DFT results

Li$_{3}$AsSSe$_{3}$ [Cm] by PET-OMat-S (machine-learned potential) -> volume 23.5 A^3/atom
HfGeO$_{4}$ [Cmmm] by HSE06@PBE -> calculated lowest direct band-gap energy E$_{dir}$ 3.440 eV
KTaI$_{6}$ [C2/m] by HSE06+D3 -> calculated lowest direct band-gap energy E$_{dir}$ 1.956 eV
Sr4Hg5La [P4/mmm] by SOGGA -> formation energy -0.55 eV atom⁻¹
B$_{6}$P$_{5}$As [Cm] by PET-MAD-S 1.6 (machine-learned potential) -> compression modulus 165 GPa
B2 NiHf [Pm$\bar{3}$m] by PBEsol+DMFT -> largest long-lived d-shell local moment in the paramagnetic state 0.077 Bohr magnetons, highest instantaneous on-site magnetic moment of the d electrons 1.056 Bohr magnetons, quasiparticle mass enhancement 1/Z 1.158
CdIrF$_{6}$ [R$\bar{3}$], fixed HgIrF$_{6}$ cell by HSE06 hybrid DFT -> magnetic moment per atom 0.12 Bohr magnetons per atom
PbBi$_{2}$S$_{4}$ [Cmcm] by r2SCAN meta-GGA -> median optical excitation energy 3.308 eV
RbVP$_{2}$O$_{8}$ [C2/m] by DFT (PBEsol) -> lowest zone-centre optic mode frequency (negative when imaginary) -43.26 cm-1
Zr8Pt4Zn3Hg [Immm] by MVS -> calculated energy gap 0.00 eV
Ta2OsIr2NiZn2 [P-4m2] by DFT-LDA -> density of states N(E) averaged over approximately E$_{F}$ ± 0.2 eV 0.468 states/eV per atom
MgWN$_{2}$ [P6$_{3}$/mmc], ε$_{biax}$ = -1% in the (0001) plane by DFT-LDA -> hole conductivity effective mass (directional harmonic mean) 0.379 mₑ
LaPdIn2Si [I4mm] by DFT-LDA -> density of states N(E) averaged over approximately E$_{F}$ ± 0.2 eV 0.311 states/eV per atom
Al$_{5}$N$_{3}$As$_{2}$ [C2] by MACE-MPA-0+D3(BJ) (machine-learned potential) -> volume 14.3 A^3/atom
W2Ru5Ir [Amm2] by DFT (PBEsol) -> volume 13.9 A^3/atom
HfMo$_{3}$Se$_{2}$Te$_{6}$ [P3m1], under uniaxial strain of -2.4% in the [0001] direction by r²SCAN+rVV10 -> density of states N(E) averaged over approximately E$_{F}$ ± 0.4 eV 0.199 states/eV per atom
ordered Nb$_{3}$Al$_{0.5}$Ga$_{0.5}$ [P$\bar{4}$m2] by PBEsol+DMFT -> largest long-lived d-shell local moment in the paramagnetic state 0.184 Bohr magnetons, highest instantaneous on-site magnetic moment of the d electrons 1.742 Bohr magnetons, quasiparticle mass enhancement 1/Z 1.133
FePt$_{3}$Cd$_{2}$ [P4/mmm], fixed FePt$_{3}$Zn$_{2}$ cell by HSE06 hybrid DFT -> magnetic moment per atom 0.65 Bohr magnetons per atom
PdFe$_{2}$Te$_{4}$ [C2/m] by DFT (PBEsol) -> ⟨d⟩ from the Fe site to its 6 NNs 2.582 angstrom
CoTeCl [P$\bar{1}$], fixed CoSeCl cell by r²SCAN+rVV10 (remark: doubtful) -> m$_{e}$* 0.92 mₑ
AsS2 [R-3m] by DFT-LDA -> calculated energy gap 0.00 eV
ordered HgS$_{0.2}$Se$_{0.2}$Te$_{0.6}$ [R3m] by PBEsol+D3 (remark: doubtful: it includes the strain energy of another functional's geometry) -> formation energy -0.12 eV atom⁻¹
Ba$_{3}$Mg$_{2}$Cu$_{2}$Bi$_{4}$ [P$\bar{3}$m1], ε$_{biax}$ = +1% in the (0001) plane by r2SCAN meta-GGA -> a-axis lattice constant 4.834 angstrom, c 17.76 angstrom, density 6.579 g cm⁻³, average nearest-neighbor distance 3.066 angstrom, smallest first-neighbour distance of barium 3.565 angstrom, longest Ba–X distance (X = first-shell neighbor) 3.659 angstrom
TaNbW2Co8 [P3m1], -4.5% uniaxial strain along [1-100], other dimensions held by HSE06 hybrid DFT -> density of states N(E) averaged over approximately E$_{F}$ ± 0.4 eV 0.661 states/eV per atom, E(ε) − E(0) 40.03 meV per atom, σ$_{uniaxial}$ (tensile > 0) -24.45 GPa